orthorhombic Sr2Pt2Ag [Immm, No. 71] | r²SCAN | shear modulus 27.9 GPa | Young's modulus (Y) 74.5 GPa | Poisson's ratio ν 0.33 | density 9.31 g/cm^3 | bulk modulus under hydrostatic loading 73.7 GPa | universal anisotropy index A^U 0.61
CaCu5Al7 [Imm2] | r²SCAN | shear modulus 77.7 GPa | Young's modulus (Y) 188 GPa | Poisson's ratio ν 0.21 | density 4.74 g/cm^3 | bulk modulus under hydrostatic loading 109 GPa | universal anisotropy index A^U 0.05
tetragonal CaCo2P2 [I4/mmm, No. 139] | r²SCAN | shear modulus 87.1 GPa | Young's modulus (Y) 202 GPa | Poisson's ratio ν 0.16 | density 5.20 g/cm^3 | bulk modulus under hydrostatic loading 93.3 GPa | universal anisotropy index A^U 0.72
La3Rh2Zn4 [C2/m] | r²SCAN | shear modulus 15.0 GPa | Young's modulus (Y) 41.9 GPa | Poisson's ratio ν 0.40 | density 7.37 g/cm^3 | bulk modulus under hydrostatic loading 62.8 GPa | universal anisotropy index A^U 1.0
tetragonal TaMn2Ga5 [I4/mmm, No. 139] | r²SCAN | shear modulus 63.1 GPa | Young's modulus (Y) 160 GPa | Poisson's ratio ν 0.27 | density 9.03 g/cm^3 | bulk modulus under hydrostatic loading 112 GPa | universal anisotropy index A^U 0.43
monoclinic C6H16Ag2Br4N2 [P21/c, No. 14] | r²SCAN+rVV10 | shear modulus 7.0 GPa | Young's modulus (Y) 18.4 GPa | Poisson's ratio ν 0.32 | density 3.10 g/cm^3 | bulk modulus under hydrostatic loading 16.0 GPa | universal anisotropy index A^U 0.71
orthorhombic MgZn3Ga2 [Immm, No. 71] | r²SCAN | shear modulus 22.7 GPa | Young's modulus (Y) 61.5 GPa | Poisson's ratio ν 0.35 | density 5.91 g/cm^3 | bulk modulus under hydrostatic loading 69.4 GPa | universal anisotropy index A^U 1.8
trigonal Nb4W2Mo3 [P-3m1, No. 164] | r²SCAN | shear modulus 92.8 GPa | Young's modulus (Y) 246 GPa | Poisson's ratio ν 0.33 | density 11.4 g/cm^3 | bulk modulus under hydrostatic loading 238 GPa | universal anisotropy index A^U 0.45
monoclinic Zn(BF4)F [C2/c, No. 15] | r²SCAN | shear modulus 19.4 GPa | Young's modulus (Y) 48.7 GPa | Poisson's ratio ν 0.25 | density 3.40 g/cm^3 | bulk modulus under hydrostatic loading 24.9 GPa | universal anisotropy index A^U 3.1
C6H6OS4 [Cc] | r²SCAN+rVV10 | shear modulus 4.7 GPa | Young's modulus (Y) 12.5 GPa | Poisson's ratio ν 0.32 | density 1.73 g/cm^3 | bulk modulus under hydrostatic loading 11.4 GPa | universal anisotropy index A^U 2.4
La2RuAuN [P4/mmm] | r²SCAN | shear modulus 41.1 GPa | Young's modulus (Y) 110 GPa | Poisson's ratio ν 0.33 | density 9.17 g/cm^3 | bulk modulus under hydrostatic loading 104 GPa | universal anisotropy index A^U 2.0
β-CsBiS2 [P21/c] | r²SCAN+rVV10 | shear modulus 10.5 GPa | Young's modulus (Y) 27.1 GPa | Poisson's ratio ν 0.29 | density 5.07 g/cm^3 | bulk modulus under hydrostatic loading 20.7 GPa | universal anisotropy index A^U 0.84
tetragonal PaBr4 (protactinium tetrabromide) [I41/amd, No. 141] | r²SCAN+rVV10 | shear modulus 19.3 GPa | Young's modulus (Y) 49.1 GPa | Poisson's ratio ν 0.27 | density 5.86 g/cm^3 | bulk modulus under hydrostatic loading 32.9 GPa | universal anisotropy index A^U 1.4 [measured: density 5.9 g/cm³ (298 K)]
tetragonal ScPt5Si [P4/mmm, No. 123] | r²SCAN | shear modulus 92.2 GPa | Young's modulus (Y) 243 GPa | Poisson's ratio ν 0.32 | density 15.9 g/cm^3 | bulk modulus under hydrostatic loading 222 GPa | universal anisotropy index A^U 0.35
rhombohedral CaS2O6 [R3, No. 146] | r²SCAN+rVV10 | shear modulus 6.1 GPa | Young's modulus (Y) 15.8 GPa | Poisson's ratio ν 0.30 | density 2.23 g/cm^3 | bulk modulus under hydrostatic loading 11.5 GPa | universal anisotropy index A^U 6.7
tetragonal YScIn6 [P4/mmm, No. 123] | r²SCAN | shear modulus 26.0 GPa | Young's modulus (Y) 68.5 GPa | Poisson's ratio ν 0.32 | density 7.22 g/cm^3 | bulk modulus under hydrostatic loading 62.0 GPa | universal anisotropy index A^U 0.01
triclinic La3SnO [P-1, No. 2] | r²SCAN+rVV10 | shear modulus 19.0 GPa | Young's modulus (Y) 50.0 GPa | Poisson's ratio ν 0.31 | density 6.26 g/cm^3 | bulk modulus under hydrostatic loading 43.8 GPa | universal anisotropy index A^U 1.4
monoclinic BaAl2As2 [P21/c, No. 14] | r²SCAN+rVV10 | shear modulus 28.4 GPa | Young's modulus (Y) 70.4 GPa | Poisson's ratio ν 0.24 | density 4.39 g/cm^3 | bulk modulus under hydrostatic loading 44.3 GPa | universal anisotropy index A^U 0.99
orthorhombic YIrAl2 [Cmcm, No. 63] | r²SCAN | shear modulus 49.2 GPa | Young's modulus (Y) 127 GPa | Poisson's ratio ν 0.29 | density 7.30 g/cm^3 | bulk modulus under hydrostatic loading 98.5 GPa | universal anisotropy index A^U 0.85
LaPtAl4Ge2 [R-3m] | r²SCAN | shear modulus 55.1 GPa | Young's modulus (Y) 138 GPa | Poisson's ratio ν 0.25 | density 5.95 g/cm^3 | bulk modulus under hydrostatic loading 92.4 GPa | universal anisotropy index A^U 0.32
Ca3Cu3(AsO4)4 [P21/c] | r²SCAN | shear modulus 37.2 GPa | Young's modulus (Y) 93.4 GPa | Poisson's ratio ν 0.26 | density 4.19 g/cm^3 | bulk modulus under hydrostatic loading 61.5 GPa | universal anisotropy index A^U 0.41
SrTiF6 [Fm-3m] | r²SCAN | shear modulus 19.8 GPa | Young's modulus (Y) 52.9 GPa | Poisson's ratio ν 0.34 | density 2.63 g/cm^3 | bulk modulus under hydrostatic loading 53.5 GPa | universal anisotropy index A^U 11
double perovskite Sr2ErMoO6 | r²SCAN+U | shear modulus 72.1 GPa | Young's modulus (Y) 186 GPa | Poisson's ratio ν 0.29 | density 6.46 g/cm^3 | bulk modulus under hydrostatic loading 149 GPa | universal anisotropy index A^U 0.21
AgCrF6 [P-1] | r²SCAN+U | shear modulus 16.8 GPa | Young's modulus (Y) 42.6 GPa | Poisson's ratio ν 0.27 | density 4.41 g/cm^3 | bulk modulus under hydrostatic loading 28.2 GPa | universal anisotropy index A^U 5.4